First-principles data

ordered PbS₀.₁₂₅Se₀.₇₅Te₀.₁₂₅ in Cmmm, Sb(Se) defect (site 2 of 2), site fraction 1/12 | MS-PBEl (remark: doubtful) | net μ_spin per cell 0.334 μ_B | max. atomic spin moment m_s 0.056 μ_B
AuGe₂Zr₂ in P4/mbm, Hf(Zr) defect, site fraction 1/12 | OFR2 | electronic density of states near the Fermi level (within about 0.4 eV) 0.415 states/eV per atom
(101̄1)-oriented Fe₃Ga₂ surface in R3̄m, thickness t = 10.1 Å | PBEsol+DMFT | computed electronic band gap 0.00 eV
C₇Hf₆Ti in R3̄m, neutral V(C) defect (site 1 of 4), 42 atoms per supercell, pure elements as reference | optB88-vdW (remark: doubtful: it includes the strain energy of another functional's geometry) | defect formation energy 1.04 eV
Bi2Te3-type indium(III) telluride in R3̄m, 2D form, number of layers: 2 | optB88-vdW | cleavage energy E_cl 0.43 J/m²
Ti2PSe2 in R-3m, sheet, 1 layer | PBEsol+DMFT | maximum PM-phase persistent d-shell moment 0.065 μ_B | maximum instantaneous local moment of a d shell 1.546 μ_B | QP mass enhancement 1.127
HgO (mercuric oxide) in P3₂21, Ni(Hg) defect, site fraction 1/12 | r2SCAN+rVV10 (remark: doubtful) | substitutional energy -0.44 eV
AlCoMo₃Nb₃ in R3, neutral V(Co) defect, 32 atoms per supercell, pure elements as reference | DFT (PBEsol) | defect formation energy 2.96 eV
(100)-oriented ordered InP₀.₈As₀.₂ surface in I4̄, thickness t = 9.3 Å | HLE16 | computed E_g (direct) 1.452 eV
Br₆CdV₂ in C2/m | r2SCAN+D3(BJ)-ATM (remark: not the ground state; doubtful) | reciprocal of the direction-averaged inverse hole effective mass 5.265 m_e
GaAl3BAs5 in R3m, (11-20) surface, 3.9 Å film | DFT (PBEsol) | electron affinity 3.92 eV
AuIrV₆ in Pm3̄, neutral Ir(Au) defect, 32-atom supercell | r2SCAN+rVV10+SOC | electronic density of states near the Fermi level (within about 0.4 eV) 0.932 states/eV per atom
BBe₂H₃O₅ in P1 | rVV10 | m_e* 0.53 m_e
CoSe₂Ti₃Zr₃ in P31m, neutral Co(Zr) defect, 27 atoms per supercell, pure elements as reference | MACE-MPA-0 (machine-learned potential) | defect formation energy 1.44 eV
Pd5Ni4 in Immm, Cu substituting for Ni, 8.33% Cu | DFT (PBEsol) | length of lattice vector a 2.675 angstrom | unit-cell parameter b 8.007 angstrom | length of lattice vector c 10.84 angstrom | average distance from the impurity site to the 12 nearest atoms 2.621 angstrom | volumetric strain based on volume per atom 0.276 %
Ba3YFe2O9 in P-3m1, neutral Ba vacancy (site 1 of 2), 30-atom cell | vdW-DF-cx | electronic density of states near the Fermi level (within about 0.4 eV) 0.332 states/eV per atom | spin polarisation near the Fermi level -48.94 % | net μ_spin per cell 12.39 μ_B | max. atomic spin moment m_s 2.248 μ_B
(110)-oriented NbTa₈ surface in I4/mmm, thickness t = 20.9 Å | hybrid DFT (HSE06) | computed electronic band gap 0.00 eV
Hf2NiSi3 in Fmmm | HISS | electronic density of states near the Fermi level (within about 0.4 eV) 0.181 states/eV per atom
Nb₅S₂ in I4/mmm | MACE-MPA-0 (machine-learned potential) | stiffness matrix element C44 31.95 GPa | ν_H 0.288
HfSe3 in P21/m, Ge substituting for Se (site 1 of 3), 1 in 24 | rVV10 | electronic density of states near the Fermi level (within about 0.4 eV) 0.183 states/eV per atom
C₂SbSc₃ in P6₃/mmc, neutral V(Sc) defect (6-fold site), 36 atoms per supercell, pure elements as reference | DFT (LDA) (remark: doubtful: it includes the strain energy of another functional's geometry) | defect formation energy 8.63 eV
(100)-oriented AgAlRuTi surface in I4̄m2, thickness t = 7.5 Å | DFT (r2SCAN) | surface energy σ 1.61 J/m²
C₃Ta₄Zr in P6₃/mmc, Ge(C) defect (site 1 of 2), 5.56% Ge substitution | DFT (r2SCAN) | length of lattice vector a 3.165 angstrom | length of lattice vector c 25.79 angstrom | average distance from the impurity site to the 6 nearest atoms 2.433 angstrom | volumetric strain based on volume per atom 2.047 %
C₂NbTa₂W in P3m1, neutral Wᵢ defect, 24 atoms per supercell, pure elements as reference | r2SCAN+rVV10 | defect formation energy 8.82 eV